Calculated properties

Hf3Pt4Bi2Sb2 in #121 by r2SCAN meta-GGA -> energy of formation -0.8 eV/atom
ScMgZrIr in #216 by r2SCAN meta-GGA -> energy of formation -0.5 eV/atom
RbK2AmV2O8 in #164 by r2SCAN meta-GGA -> quadrupole coupling size (K) 1.45 MHz, highest NQR line (K) 0.726 MHz, field gradient Vzz (V) -2.64 ×10²¹ V/m², field gradient's asymmetry (V) 0.00, quadrupole coupling size (V) 3.32 MHz, highest NQR line (V) 0.712 MHz
Rh4IrIn5 in #123 by r2SCAN meta-GGA -> shear modulus 68.0 GPa, Young's modulus 181 GPa, Poisson ratio 0.33, density 11.9 g/cm³, hydrostatic bulk modulus 177 GPa, universal anisotropy index 0.98